{"formula": "slab model of the monoclinic HfO₂ (111) surface (P21/c, free-standing, 5 cation layers)", "case": "NH₃ coverage of 1 per 49 Å² on each side", "xc": "one-shot HSE06 on r2SCAN+rVV10 orbitals and geometries", "remark": "not checked against measurements; sensitive to the arrangement of H; the k-mesh can miss a band edge", "electron affinity measured from the bulk EC to the mean of the two surface vacuum levels [eV]": 1.12}
{"formula": "free-standing slab model of the anatase (I41/amd) TiO₂ (001) surface containing 6 cation layers", "case": "2×2 slab model with a 57 Å² cross section, 3 HF added to each of its two faces", "xc": "one-shot HSE06 on r2SCAN+rVV10 orbitals and geometries", "remark": "not checked against measurements; sensitive to the arrangement of H; one-shot gaps come out too wide in this compound; the k-mesh can miss a band edge", "depth of the conduction band minimum below the vacuum level, averaged over both faces [eV]": 4.38, "theoretical energy gap (counting any surface states) [eV]": 4.11}
{"formula": "a free-standing (112) film of 8 cation layers cut from tetragonal (P42/nmc) Hf0.5Zr0.5O2", "case": "indexed on a 3.6 × 3.6 × 5.2 Å cell, Hf and Zr in alternate planes, with 2 H2O taken up on each face per 37 Å² cell", "xc": "r2SCAN+rVV10", "remark": "not checked against measurements; it may have no barrier to the lower form; sensitive to the arrangement of H; only metastable; the k-mesh can miss a band edge", "electron affinity measured from the bulk EC to the mean of the two surface vacuum levels [eV]": 2.32}
{"formula": "a free-standing (100) film of 6 cation layers cut from monoclinic (P21/c) ZrO2", "case": "at +3% biaxial strain, bare", "xc": "HSE06 on r2SCAN+rVV10 geometries", "remark": "not checked against measurements; the k-mesh can miss a band edge", "electron affinity measured from the bulk EC to the mean of the two surface vacuum levels [eV]": 3.47}